Mg3BN3 in No. 123, neutral Mg vacancy (4-fold site), 56 atoms per supercell
functional: LDA
remark: doubtful: the moment doesn't fit the electron count, so bands are partly filled on this k-mesh
theoretical gap between filled and empty levels: 0.000 eV

InScO3 in No. 146, neutral In vacancy (site 2 of 2), 40 atoms per supercell
functional: DD-r2SCANH
theoretical gap between filled and empty levels: 3.386 eV
net spin moment of the cell: 3 μB
largest spin moment on one atom: 0.861 μB

K4CdBi2 in R-3m, neutral Cd vacancy, 28-atom cell
functional: HSE06
theoretical gap between filled and empty levels: 0.455 eV
net spin moment of the cell: 0.000 μB
largest spin moment on one atom: 0.000 μB

BiSb23Te24 in No. 156
functional: MS-B86bl
theoretical gap between filled and empty levels: 0.000 eV

VMg3O4 in No. 221, neutral vanadium vacancy, 32 atoms per supercell
functional: HSE06
theoretical gap between filled and empty levels: 1.546 eV
net spin moment of the cell: 1 μB
largest spin moment on one atom: 2.615 μB

ordered HgSe0.125Te0.875 in No. 25
functional: LDA
theoretical gap between filled and empty levels: 0.000 eV

PbSnSe2 in P2/m, P substituting for Se (site 4 of 4), 1 in 16
functional: HSE06
theoretical gap between filled and empty levels: 0.000 eV

SrTa4O11 in P6322, Mg substituting for Ta (site 2 of 2), 1 in 8
functional: sX-LDA
theoretical gap between filled and empty levels: 0.853 eV
net spin moment of the cell: 3 μB
largest spin moment on one atom: 0.826 μB

Ba2SiTe4 in P21/m, La substituting for Ba (site 2 of 2), 1 in 8
functional: HSE06
theoretical gap between filled and empty levels: 0.000 eV

ordered CdS0.5Te0.5 in No. 6, In atom occupying a Cd lattice site (site 4 of 6), 1 of 12 replaced
functional: PBEsol
theoretical gap between filled and empty levels: 0.000 eV

hexagonal-diamond Ge, substitutional Ni, 1 of 48 replaced
functional: TASK
theoretical gap between filled and empty levels: 0.000 eV

CdHg4Zn2Te7 in Imm2, Bi substituting for Te (site 3 of 7), 1 in 14
functional: rMS-RPBEl
theoretical gap between filled and empty levels: 0.000 eV

Bi4Sb2S2Te7 in P1, Cd substituting for Bi (site 3 of 4), 1 in 8
functional: HSE06+D3(BJ)
theoretical gap between filled and empty levels: 0.000 eV

KFeSSe in P2, neutral Fe vacancy (site 1 of 2), 32-atom cell
functional: PBEsol
remark: doubtful: it relaxed to a cell whose proportions differ from the given one's by over 8%
theoretical gap between filled and empty levels: 0.193 eV

Ga8P2As5Sb in Pm, Zn substituting for Ga (site 5 of 8), 1 in 16
functional: WC
theoretical gap between filled and empty levels: 0.000 eV

HgCuAgGeTe4 in No. 82, Sb atom occupying a Ge lattice site, 1 of 4 replaced
functional: HSE06
theoretical gap between filled and empty levels: 0.000 eV

TaP in No. 109, Te atom occupying a P lattice site, 1 of 18 replaced
functional: r²SCAN
theoretical gap between filled and empty levels: 0.000 eV

stannite-type ZnCu2GeTe4, Pt atom occupying a Ge lattice site, 1 of 4 replaced
functional: HSE06
theoretical gap between filled and empty levels: 0.000 eV

Ag3PdSc3O8 in No. 12, neutral Sc antisite on the Ag site (site 2 of 2), 30 atoms per supercell
functional: PBEsol
theoretical gap between filled and empty levels: 0.000 eV

AlTi4N3 in No. 194, Cr atom occupying an Al lattice site, doped with 25% chromium
functional: HSE06
theoretical gap between filled and empty levels: 0.000 eV
net spin moment of the cell: 3 μB
largest spin moment on one atom: 3.478 μB

Ti3SnO7 in No. 11, Bi atom occupying a Sn lattice site, 1 of 4 replaced
functional: DD-r2SCANH
theoretical gap between filled and empty levels: 0.000 eV

HfSe5 in No. 63
functional: HSE06+D3(BJ)
theoretical gap between filled and empty levels: 0.030 eV

stannite-type HgCu2GeS4, Be atom occupying a Cu lattice site, 1 of 8 replaced
functional: HSE06
remark: doubtful: a missing or small moment may come from starting with too little spin, or none
theoretical gap between filled and empty levels: 0.000 eV

GaIr4Sc5 in No. 123, neutral Ga antisite on the Ir site (site 1 of 2), 40 atoms per supercell
functional: HSE06
theoretical gap between filled and empty levels: 0.000 eV

Ta3VN4 in P-6m2, neutral V vacancy, 32-atom cell
functional: HSE06
remark: doubtful: the moment doesn't fit the electron count, so bands are partly filled on this k-mesh
theoretical gap between filled and empty levels: 0.000 eV
net spin moment of the cell: 2 μB
largest spin moment on one atom: 0.782 μB

BiAlCa2O6 in No. 14
functional: BEEF-vdW
theoretical gap between filled and empty levels: 1.950 eV

ordered In0.6Ga0.4P in No. 119, Te atom occupying a P lattice site (next to 2 Ga and 2 In), doped with 20% tellurium
functional: LDA
theoretical gap between filled and empty levels: 0.000 eV
theoretical widest gap near the Fermi level: 0.336 eV

RuAl2 in I4/mmm, Hf substituting for Ru, 1 in 9
functional: r2SCANh
remark: doubtful: the moment doesn't fit the electron count, so bands are partly filled on this k-mesh
theoretical gap between filled and empty levels: 0.000 eV
net spin moment of the cell: 3.25 μB
largest spin moment on one atom: 0.832 μB

wurtzite InAs, Lu atom occupying an In lattice site, 1 of 18 replaced
functional: SG4
theoretical gap between filled and empty levels: 0.000 eV

AlHg2CuSe4 in No. 82, In atom occupying a Hg lattice site (site 1 of 2), 1 of 8 replaced
functional: PBEsol
theoretical gap between filled and empty levels: 0.000 eV

Bi2Ca3Sb in No. 162, neutral Bi vacancy, 36 atoms per supercell
functional: r2SCAN+D3(BJ)-ATM
theoretical gap between filled and empty levels: 0.000 eV

ordered GaP0.625Sb0.375 in No. 146, neutral P self-interstitial, 32 atoms per supercell
functional: HSE06
theoretical gap between filled and empty levels: 0.000 eV